DFT results

* Cu-In compound Cu8In in I4/mmm, (100)-oriented surface, 15.5 Å film: r²SCAN (remark: doubtful) density of states within about 0.2 eV of the Fermi level 0.342 states/eV per atom
* Ti2VPd8 in C2/m, (001) surface, 11.9 Å film: r²SCAN density of states within about 0.2 eV of the Fermi level 0.689 states/eV per atom
* VSn in I4/mmm, (001) surface, 7.4 Å film: rMGGAC (remark: doubtful) density of states within about 0.2 eV of the Fermi level 0.863 states/eV per atom
* La4ZnAl2 in R-3m, (10-11) surface, 13.4 Å film: HSE density of states within about 0.2 eV of the Fermi level 0.779 states/eV per atom
* Fe2LaPN in Cmcm, (100)-oriented surface, 7.5 Å film: r²SCAN+rVV10 density of states within about 0.2 eV of the Fermi level 0.819 states/eV per atom
* Mg-La-Cu-Ga compound MgLaCu2Ga2 in P-3m1: r²SCAN density of states within about 0.2 eV of the Fermi level 0.536 states/eV per atom
* Ag-Cu compound AgCu8 in R-3, (0001)-oriented surface, 6.3 Å film: r²SCAN density of states within about 0.2 eV of the Fermi level 0.280 states/eV per atom
* MoVC2 (molybdenum vanadium carbide) in P-3m1, (10-10)-oriented surface, 12.4 Å film: GGA-PBEsol density of states within about 0.2 eV of the Fermi level 0.626 states/eV per atom
* Ag-Cu-In-Bi compound AgCuIn2Bi2 in F222, (110)-oriented surface, 4.8 Å film: GGA-PBEsol density of states within about 0.2 eV of the Fermi level 0.282 states/eV per atom
* Ta4Cr in I4/m, (100) surface, 3.6 Å film: r²SCAN+rVV10 density of states within about 0.2 eV of the Fermi level 0.971 states/eV per atom, spin polarisation near the Fermi level -13.88 %, largest spin moment on one atom 3.860 μB
* Hf-Au compound Hf3Au5 in P4/mmm, (110)-oriented surface, 9.9 Å film: GGA-PBEsol density of states within about 0.2 eV of the Fermi level 0.519 states/eV per atom
* chromium diphosphide (CrP2) in C2/m, (100)-oriented surface, 10.6 Å film: MS1 density of states within about 0.2 eV of the Fermi level 0.336 states/eV per atom
* YNi4Sb2 in P42/mnm, (100) surface, 3.7 Å film: HSE density of states within about 0.2 eV of the Fermi level 0.482 states/eV per atom
* CoNi2Al2 in I4/mmm, (001) surface, 7.2 Å film: r²SCAN density of states within about 0.2 eV of the Fermi level 0.677 states/eV per atom
* NbMoO4 (niobium molybdenum oxide) in I-4m2, (100)-oriented surface, 7.9 Å film: r²SCAN density of states within about 0.2 eV of the Fermi level 0.228 states/eV per atom
* RhPtPd4, (001) film, about 13 Å thick (on the ordered crystal's own axes), with Cu for the outermost Pd: HSE12s density of states within about 0.2 eV of the Fermi level 0.410 states/eV per atom, spin polarisation near the Fermi level -53.31 %, largest spin moment on one atom 1.794 μB
* SrInP (strontium indium phosphide), (100) film, about 7 Å thick (on the ordered crystal's own axes), with Ca for the outermost Sr: GGA-PBEsol (remark: doubtful) density of states within about 0.2 eV of the Fermi level 0.347 states/eV per atom
* Mg-Au-Ga compound Mg6AuGa, (100) film, about 7 Å thick ({110} on the underlying tetragonal axes), with Al for the outermost Mg: GGA-PBEsol (remark: doubtful) density of states within about 0.2 eV of the Fermi level 0.552 states/eV per atom
* Ti5CN4 in I4/mmm: r²SCAN+rVV10 density of states within about 0.2 eV of the Fermi level 0.373 states/eV per atom
* Hf2Mn3Ge in P63/mmc, (10-10) surface, 8.5 Å film: HISS density of states within about 0.2 eV of the Fermi level 0.442 states/eV per atom, spin polarisation near the Fermi level -45.70 %, largest spin moment on one atom 4.256 μB
* La3RuTe (lanthanum ruthenium telluride) in C2/m, (010)-oriented surface, 6.5 Å film: r²SCAN density of states within about 0.2 eV of the Fermi level 0.900 states/eV per atom
* Sc2ZrN3 (scandium zirconium nitride) in Immm, (001)-oriented surface, 9.5 Å film: r²SCAN+D3(BJ) density of states within about 0.2 eV of the Fermi level 0.307 states/eV per atom
* Y-Ni-Zn compound YNiZn3 in P21/m: GGA-PBEsol density of states within about 0.2 eV of the Fermi level 0.641 states/eV per atom
* Sc-Fe-Co compound Sc4FeCo3, (100) film, about 9 Å thick ({110} on the underlying cubic axes): HSE density of states within about 0.2 eV of the Fermi level 0.376 states/eV per atom, spin polarisation near the Fermi level -33.46 %, largest spin moment on one atom 2.566 μB